formula  space group  case  functional  remark  result
IrO2 (iridium oxide)  #136  migration of the iodine interstitial  r²SCAN  not checked against measurements; the small cell strains the interstitial, raising its energy; in at least one functional the barrier is too small to resolve; reaching this path from the most stable site may cost more  classical migration barrier in the [001] direction (no zero-point correction) 0.29 eV; [001] migration barrier ΔE_mig including zero-point vibrational energy (ZPVE) 0.27 eV
Os (osmium)  #194  migration of the fluorine interstitial  r²SCAN  not checked against measurements; reaching this path from the most stable site may cost more  classical migration barrier in the [001] direction (no zero-point correction) 1.14 eV; [001] migration barrier ΔE_mig including zero-point vibrational energy (ZPVE) 1.08 eV
TaN (tantalum nitride)  #187  migration of the bromine interstitial, at rest Br takes a site of N and pushes that atom out  PBEsol on rescaled r2SCAN geometries  not checked against measurements; the small cell strains the interstitial, raising its energy; the small cell strains the saddle, raising its energy; a lower path may have been missed; reaching this path from the most stable site may cost more  classical migration barrier in the [001] direction (no zero-point correction) 5.26 eV; ZPE-corrected migration barrier in the [001] direction (ZPE from r2SCAN) 5.25 eV
RuO2  P42/mnm  F migration by the interstitial mechanism  r2SCAN+rVV10 on rescaled r2SCAN geometries  not checked against measurements; run without spin, though r2SCAN would give the crystal moments; an unconverged hop may be higher; a lower path may have been missed  classical migration barrier in the [001] direction (no zero-point correction) 0.16 eV; ZPE-corrected migration barrier in the [001] direction (ZPE from r2SCAN) 0.14 eV